AgAl [R-3m], Ga substituting for Al (next to 3 Ag and 9 Al), 1 in 16 by SevenNet-0 (machine-learned potential) -> substitution energy 0.06 eV
aluminium oxide [Pbcn], nickel-for-aluminum substitution (Ni_Al), 1-in-16 replacement by r2SCAN+rVV10 -> substitution energy 5.82 eV
Y2Rh2In [C2/m], Sc substituting for Y, 1 in 12 by SevenNet-l3i5 (machine-learned potential) -> substitution energy 0.17 eV
ordered ZrSnS1.5Se2.5 [P3m1], tellurium-for-selenium substitution (Te_Se) (site 2 of 5), 1-in-20 replacement by SCAN (remark: doubtful: it includes the strain energy of another functional's geometry) -> substitution energy 0.93 eV
Hf2ZrIr9 [P4/mmm], tantalum-for-hafnium substitution (Ta_Hf), 1-in-4 replacement by HSE06 -> substitution energy 0.03 eV
CrHfCN [P4/mmm], tungsten-for-hafnium substitution (W_Hf), 1-in-8 replacement by MACE-MPA-0 (machine-learned potential) -> substitution energy 1.62 eV
4Hb-tantalum(IV) sulfide, calcium-for-tantalum substitution (Ca_Ta) (site 1 of 2), 1-in-12 replacement by r2SCAN+rVV10+SOC (remark: doubtful: it includes the strain energy of another functional's geometry) -> substitution energy 0.13 eV
Sc4ZnC2Bi [P-6m2], tungsten-for-scandium substitution (W_Sc) (site 2 of 2), 1-in-16 replacement by PBEsol -> substitution energy 0.17 eV
PdAu3 [P6_3/mmc], cobalt-for-palladium substitution (Co_Pd), 1-in-6 replacement by MS-B86bl (remark: doubtful: it includes the strain energy of another functional's geometry) -> substitution energy 0.37 eV
cadmium(II) selenide [Fm-3m], gadolinium-for-cadmium substitution (Gd_Cd), 1-in-16 replacement by BEEF-vdW (remark: doubtful: it includes the strain energy of another functional's geometry) -> substitution energy -3.83 eV
Mg2RhBiO6 [R3], titanium-for-rhodium substitution (Ti_Rh), 1-in-4 replacement by PBEsol -> substitution energy -6.85 eV
ordered Zr0.125Ti0.875N [Cmmm], sulfur-for-nitrogen substitution (S_N) (site 1 of 3), 1-in-16 replacement by PBEsol -> substitution energy 2.38 eV